monoclinic HfO2, space group P21/c, doped with scandium (6.25% of cation sites) and containing 1.56% compensating oxygen vacancies, on a (001) polar-phase template at +1% epitaxial strain, in its own energetically favored orientation, one Hf30Sc2O63 quasirandom configuration; r²SCAN+rVV10 (remark: not checked against measurements); total energy difference with respect to the Pca2_1 ferroelectric film -43.2 meV per formula unit
O vacancy near the amorphous Al2O3/amorphous SiO2 interface, 5.2 Å into the amorphous Al2O3 from interface 1, total charge +2, reaction: H in the O vacancy + H on a nearby anion → the vacancy + H2; HSE06 hybrid DFT (remark: one path at one site in one model; an end point may not be fully relaxed; may include a change elsewhere in the stack; not checked against measurements); forward reaction barrier 0.50 eV
F/a-HfO2 at 6.7 F atoms nm⁻², surface F atom (bonded to Hf, and to Hf of the adsorbate; 1.9 Å below the adsorbate-free surface's top heavy atom) beside intact adsorbed HfCp(NMe2)3, at a coverage of 0.84/nm²; r²SCAN+rVV10 (remark: one small patch, and a learned potential made the glass; the surface is metastable, as it has a lower form); interatomic distance between bonded F and Hf atoms 2.08 Å; r(F_surf–Hf_ads) 2.24 Å
product complex of the gas-phase protolysis Pt(CH3)3Cp + HBr → Pt(CH3)3Br + CpH, multiplicity: singlet; PBE0-D3(BJ)//ωB97X-D3(BJ) (remark: not checked against measurements); relative enthalpy at 298 K (vs. separated reactants) -49.1 kJ mol⁻¹